First-principles data

Within rSCAN, the point defect Ta_Pb in beta-plumbic oxide (P4_2/mnm, #136) (1/8 substitution) (remark: doubtful: it includes the strain energy of another functional's geometry) is found to have an energy of substitution of -7.4 eV.
Within LDA, the (001) surface of ZrGe (Pnma) (5.4 Å film) (remark: doubtful: it includes the strain energy of another functional's geometry) is found to have a surface energy of 1.6 J/m2.